Computed values

HfSiO4 in the amorphous state, reaction Si-O + CH3OH → Si-OCH3 + H-O of one molecule with one Si-O bond, at one 1.62 Å bond chosen for a low-energy saddle point, where the Si under attack has 4 O neighbours and the leaving O has 1 Si and 2 Hf, its other bonds lying at 93° and 171° to this one | r2SCAN on r2SCAN+rVV10 geometries (remark: the same calculation in r2SCAN+rVV10 missed its lab check on reaction energies; a learned potential made the glass; other bonds change too; the search is unsure in glasses with a metal; the attacked bond doesn't fully break) | ΔE_rxn (vs. free molecule + empty glass, negative = favourable) 0.31 eV